First-principles data

With HSE06, we obtain for rhodium monophosphide (RhP) [P6₃/mmc] (remark: without LO-TO splitting) a highest phonon wavenumber at q = 0 (without LO–TO splitting) of 344 cm-1.